Computed values

r²SCAN predicts that Ga$_2$Al$_3$Sb$_5$ (space group #8) has a lowest optical phonon frequency at Γ (imaginary shown as negative) of 55.91 cm^-1.
HSE06 gives KBaAs (space group F-43m) a theoretical E$_{gap}$ of 1.56 eV.
HSE06 gives Rb$_2$YScS$_4$ (space group #10) a theoretical E$_{gap}$ of 2.98 eV.
BEEF-vdW gives Se (space group #67) (remark: without LO-TO splitting) a top zone-centre optical mode of 374 cm^-1. Experiment gives Se (trigonal, P3121) a highest zone-centre phonon of 237 cm⁻¹ (A1 Raman).
PBEsol predicts that CuSn$_2$ (space group #12) (on the lattice of AgSn2) has an avg. NN distance r$_{NN}$ of 2.912 Å and an average Cu-site bond length (10 nearest neighbors) of 2.935 Å.
optB88-vdW gives Pb$_4$SeS$_2$Te (space group #47) (remark: without LO-TO splitting) a top zone-centre optical mode of 187 cm^-1.
PBEsol gives Al$_4$AsSbBi$_2$ (space group #10) (at 0.5 GPa) an atomic volume of 22.8 Å³/atom.
PBEsol+D3(BJ) predicts that POF (space group P1) has a theoretical E$_{gap}$ of 4.12 eV.